Computed values

When Mg2TiSiN4 (Pmn21) is calculated with HSE06 hybrid DFT, the theoretical largest energy gap near the Fermi level is 4.013 eV and the theoretical E_LUMO − E_HOMO is 4.013 eV.
When Ba2In2O5 (C2/m) is calculated with HSE06 hybrid DFT, the ΔEf is -2.0 eV/atom.
When anti-rutile Ti2N is calculated with r2SCAN meta-GGA, the lattice parameter a is 4.943 Å and the lattice parameter c is 3.028 Å. In the lab, Ti2N (P42/mnm) shows a = 4.945, c = 3.034 Å (rutile).
We ran DFT (PBEsol) on Ba5SrTa2N6 (Amm2) and found that its CBM effective mass is 0.42 m_e.
When a neutral C vacancy in Y8C3NS4 (R-3m) (32-atom cell) is calculated with HSE06 hybrid DFT, the DOS near EF (about ±0.4 eV) is 0.222 states/eV per atom.
When a neutral vacancy on the Ba sublattice (V_{Ba}) (3-fold site) in Ba2SrAg (R3m) (simulation box of 28 atoms) is calculated with HSE06 hybrid DFT, the DOS near EF (about ±0.4 eV) is 1.023 states/eV per atom.
We ran r2SCAN meta-GGA on Pd4Ni (I4/m) and found that its DOS near EF (about ±0.4 eV) is 1.202 states/eV per atom, its spin polarization near EF is -58.48 % and its largest atomic spin magnetic moment is 1.116 Bohr magnetons.
When neutral Cu on the Ag site (Cu_{Ag}) in AgCu5 (P4/mmm) (Ag-rich environment, 54 atoms per supercell) is calculated with MACE-MPA-0 (machine-learned potential), the formation enthalpy is -0.2 eV.
We ran HSE06 hybrid DFT on matlockite-type PbFI and found that its theoretical direct gap Eg,dir is 2.613 eV.
We ran DFT-LDA on a (010)-oriented surface of CuMnBiSe3 (P21/m) (film 7.9 angstroms in thickness) (remark: not the ground state) and found that its magnetization M is 0.8 μB/atom.
When Nb2Al3 (C2/m) is calculated with PBEsol+DMFT, the long-time d-shell moment in the paramagnet (maximum over sites) is 0.079 Bohr magnetons, the maximum instantaneous local moment of a d shell is 1.733 Bohr magnetons and the mass enhancement m*/m is 1.085.
We ran HISS on a Ge substitutional on In (Ge_{In}) in LaInAl (P31m) (1 in every 9 substituted) and found that its DOS near EF (about ±0.4 eV) is 0.440 states/eV per atom.
When Ba2SrSnO (P4/mmm) is calculated with MACE-MPA-0 (machine-learned potential), the ΔEf is -1.5 eV/atom.
We ran HSE06 hybrid DFT on a (010)-oriented surface of HfSb2 (Pnnm) (film 11.2 angstroms in thickness) and found that its E_vac − EF is 4.4 eV.
When an Al substitutional on Mo (Al_{Mo}) in a sheet of NbMoS4 (in-plane strain εxx = εyy = +4%, 25% Al) is calculated with optB86b-vdW, the DOS near EF (about ±0.4 eV) is 0.425 states/eV per atom.
We ran DFT (PBEsol) on Fe8Pt7Sb (I4/mmm) (middle dopant pair) and found that its DOS near EF (about ±0.4 eV) is 0.747 states/eV per atom, its spin polarization near EF is -44.38 %, its net spin magnetization integrated over the cell is 49.4 Bohr magnetons, its largest atomic spin magnetic moment is 2.902 Bohr magnetons and its pair binding energy (negative = bound) is 0.016 eV.
When Pd4CuSn (C2/m) is calculated with DFT (PBEsol), the lowest zone-center optical phonon frequency (negative if imaginary) is 77.08 1/cm.
We ran DFT (PBEsol) on a (001)-oriented surface of Ti2Mo (I4/mmm) (film 4.7 angstroms in thickness) and found that its E_vac − EF is 3.6 eV.
We ran HSE06 hybrid DFT on a (100)-oriented surface of CdZn4SeTe4 (Imm2) (film 4.3 angstroms in thickness) and found that its theoretical direct gap Eg,dir is 3.118 eV.
When a neutral H interstitial in IrPd3Ni4Si8 (Cm) (32-atom cell, from the pure elements) is calculated with HSE06 hybrid DFT (remark: doubtful: it includes the strain energy of another functional's geometry), the formation enthalpy is 0.9 eV.
We ran MS-PBEl on Zr2TaNb2VN2 (I4mm) (remark: doubtful: it includes the strain energy of another functional's geometry) and found that its ΔEf is -0.8 eV/atom.
When a (11-20)-oriented surface of Sc2InSe (R-3m) (film 3.6 angstroms in thickness) is calculated with HISS, the DOS near EF (about ±0.2 eV) is 0.511 states/eV per atom.
When a neutral Zn vacancy (site 2 of 3) in ZnO (R3m) (24-atom cell, O-rich) is calculated with MACE-MPA-0+D3(BJ) (machine-learned potential), the formation enthalpy is 2.0 eV.
When Hf2ZrS4Te2 (C2/m) is calculated with HSE06+D3, the theoretical VBM–CBM gap is 0.5 eV.